DFT results

a bilayer of GaSe-type Ga2SSe (Se-Ga-Ga-S from the bottom) on SnS2 sliding from AbC AbbA to AbC BccB stacking (site order bottom to top, uppercase = anion, coherently strained layers) was studied in DFT (LDA) (remark: not checked against measurements), where its peak interlayer shear stress (out of AbC AbbA stacking) equals 376 MPa. Within rev-vdW-DF2, R-type (parallel) bilayer GaS sliding from the AbbA BccB state to the AbbA CaaC state (anion positions in capital letters, lowest atomic plane first) (remark: not checked against measurements) is found to have a maximum lateral force per unit area during interlayer sliding of 288 MPa. a parallel bilayer of WS2 sliding from AbA BcB to AbA CaC stacking (sites lettered from the bottom, anions in capitals) was studied in optB86b-vdW (remark: not checked against measurements), where its maximum lateral force per unit area during interlayer sliding equals 463 MPa. Within DFT (LDA), a bilayer of GaSe-type GaInS2 (S-In-Ga-S from the bottom) on SnS2 sliding from AbC AbbA to AbC BccB stacking (site order bottom to top, uppercase = anion, coherently strained layers) (remark: not checked against measurements) is found to have a peak interlayer shear stress (out of AbC BccB stacking) of 352 MPa. a bilayer of WSSe (S-W-Se from the bottom) on WSSe (Se-W-S from the bottom) sliding from AbA BcB to AbA CaC stacking (under a vertical pressure of 8 GPa, sites lettered from the bottom, anions in capitals) was studied in r2SCAN+rVV10 (remark: not checked against measurements), where its maximum lateral force per unit area during interlayer sliding equals 1681 MPa, its 2D elastic stiffness c11 (single layer) equals 145.4 N/m and its 2D elastic stiffness c12 (single layer) equals 30.0 N/m. a bilayer of GaSe-type GaInS2 (S-In-Ga-S from the bottom) on ZrS2 sliding from AbC AccA to AbC BaaB stacking (site order bottom to top, uppercase = anion, coherently strained layers) was studied in DFT (LDA) (remark: not checked against measurements), where its peak interlayer shear stress out of AbC AccA stacking equals 403 MPa. Within r2SCAN+rVV10, a bilayer of PtSSe (Se-Pt-S from the bottom) on PtSSe (S-Pt-Se from the bottom) sliding from AbC AbC to AbC BcA stacking (sites lettered from the bottom, anions in capitals) (remark: not checked against measurements) is found to have an ideal interlayer shear strength for sliding from AbC AbC stacking of 389 MPa. Within DFT (LDA), a bilayer of WSiGeN4 (N-Si-N-W-N-Ge-N from the bottom) sliding from AbBcBbA BaAcAaB to AbBcBbA CbBaBbC stacking (anion positions in capital letters, lowest atomic plane first) (remark: not checked against measurements) is found to have a peak interlayer shear stress (out of AbBcBbA BaAcAaB stacking) of 1269 MPa. a bilayer of GaSe-type GaInS2 (S-In-Ga-S from the bottom) on GaSe-type GaInS2 (S-Ga-In-S from the bottom) sliding from AbbA BccB to AbbA CaaC stacking (sites lettered from the bottom, anions in capitals) was studied in r2SCAN+rVV10 (remark: not checked against measurements; the shear stress is rough), where its maximum lateral force per unit area during interlayer sliding equals 281 MPa. an antiparallel bilayer of CdI2-type ZnCl2 on GaS sliding from AbbA BaC to AbbA CbA stacking (site order bottom to top, uppercase = anion, coherently strained layers) was studied in DFT (LDA) (remark: not checked against measurements), where its peak interlayer shear stress (out of AbbA BaC stacking) equals 246 MPa.